First-principles data

In₄AsP₂N (P4̄2m, tetragonal)
functional: GGA-PBEsol
excess enthalpy over a mechanical mixture of P4̄3m In₄AsP₃ and P4̄3m In₄AsN₃: 49.07 meV/atom

In₄AsPN₂ (P4̄2m, tetragonal)
functional: DFT-LDA
excess enthalpy over a mechanical mixture of P4̄3m In₄AsP₃ and P4̄3m In₄AsN₃: 58.84 meV/atom